rev-vdW-DF2 run on Cd2HgS3 [Cmc21] finished: mixing enthalpy with respect to P63mc CdS and P63mc HgS = 2.722 meV per atom
GGA-PBE run on CdHg2S3 [Cmc21] finished: mixing enthalpy with respect to P63mc CdS and P63mc HgS = 3.428 meV per atom